Computed values

Calculations on silver copper antimonide (AgCu$_2$Sb) (F$\bar{4}$3m) (at 4 GPa) with DFT-PBEsol (remark: without LO-TO splitting) yield a highest-frequency Γ mode without LO–TO splitting of 143 cm⁻¹. Calculations on Al6P4AsSb (Cm) with GFN1-xTB (tight binding) (remark: without LO-TO splitting) yield a highest-frequency Γ mode without LO–TO splitting of 421 cm⁻¹. Calculations on intermetallic PdCo$_3$ (P$\bar{6}$m2) with DFT-PBE (remark: without LO-TO splitting) yield a highest-frequency Γ mode without LO–TO splitting of 276 cm⁻¹. With DFT-r2SCAN, we obtain for intermetallic HfRe$_2$ (P6$_3$/mmc) (+0.75% biaxial strain in the (0001) plane) (remark: without LO-TO splitting) a highest-frequency Γ mode without LO–TO splitting of 243 cm⁻¹. With DFT-PBEsol, we obtain for ordered Ta$_{0.5}$Nb$_{0.5}$Sb (Imm2) (remark: without LO-TO splitting) a highest-frequency Γ mode without LO–TO splitting of 243 cm⁻¹. Calculations on Rb$_2$NaFeF$_6$ elpasolite with DFT-PBE (remark: without LO-TO splitting) yield a highest-frequency Γ mode without LO–TO splitting of 484 cm⁻¹. Calculations on titanium nitride (TiN) (+2% uniaxial strain along [001], other dimensions held) with MEAM (force field) (remark: without LO-TO splitting) yield a highest-frequency Γ mode without LO–TO splitting of 487 cm⁻¹. Calculations on Ga$_2$Al$_2$P$_3$Sb (Pm) with GFN1-xTB (tight binding) (remark: without LO-TO splitting) yield a highest-frequency Γ mode without LO–TO splitting of 397 cm⁻¹. Calculations on α-Ti (P6$_3$/mmc) (+1.5% uniaxial strain along [1-100], other dimensions held) with MEAM (force field) (remark: without LO-TO splitting) yield a highest-frequency Γ mode without LO–TO splitting of 251 cm⁻¹. With PBE+U, we obtain for NdSe (Fm-3m) (on the lattice of NdTe) (remark: without LO-TO splitting) a highest-frequency Γ mode without LO–TO splitting of 106 cm⁻¹. Calculations on lead selenide (PbSe) (P6$_3$/mmc) with DFT-r2SCAN (remark: without LO-TO splitting) yield a highest-frequency Γ mode without LO–TO splitting of 124 cm⁻¹. With rev-vdW-DF2, we obtain for ordered GeSe$_{0.75}$Te$_{0.25}$ (Pm) (remark: without LO-TO splitting) a highest-frequency Γ mode without LO–TO splitting of 208 cm⁻¹. Calculations on calcium scandium hafnium oxide (CaSc$_2$HfO$_6$) (P4/mmm) with SevenNet-0 (machine-learned potential) (remark: without LO-TO splitting) yield a highest-frequency Γ mode without LO–TO splitting of 826 cm⁻¹. With PET-OMat-S+D3(BJ) (machine-learned potential), we obtain for AlIn$_3$PSb$_3$ (R3m) (remark: without LO-TO splitting) a highest-frequency Γ mode without LO–TO splitting of 362 cm⁻¹. With PET-OMat-S (machine-learned potential), we obtain for CrTi6C4Ge (P-6m2) (remark: without LO-TO splitting) a highest-frequency Γ mode without LO–TO splitting of 666 cm⁻¹. With DFT-PBEsol, we obtain for palladium phosphide (PdP$_2$) (C2/c) (+1.5% biaxial strain in the (001) plane) (remark: without LO-TO splitting) a highest-frequency Γ mode without LO–TO splitting of 450 cm⁻¹.